Formula; Case; Functional; Remark; Fermi level above the 4H-SiC VBM at which charge states +2 and +1 have equal formation energy [eV]; Fermi level above the 4H-SiC VBM at which charge states 0 and -1 have equal formation energy [eV]; Fermi level above the 4H-SiC VBM at which charge states 0 and -2 have equal formation energy [eV]; Fermi level above the 4H-SiC VBM at which charge states -1 and -2 have equal formation energy [eV]
P-substituted Si dangling-bond center (two C and one N back-bond neighbors) near the interface of nitrided SiO2 with the (11-20) face of 4H-SiC; depth 0.7 Å in 4H-SiC, interface 2; DFT-HSE06; "one site in one model; one charge is only metastable; this method missed its lab check"; -0.29; 3.98; 3.85; 3.71